Computed values

formula, space group, functional, remark, result
TaNb2Si2, "P4/mbm, No. 127", SOGGA11, -, energy of formation -0.57 eV/atom
PtAl7, P2/m, DFT (PBEsol), without LO-TO splitting, top optical phonon 362 cm-1
BeCu2Br4, "I-42m, No. 121", M06-SX, -, computed smallest direct gap 3.975 eV
stannite-type Cu2ZnSiTe4, -, DFT (PBEsol), -, energy of formation -0.14 eV/atom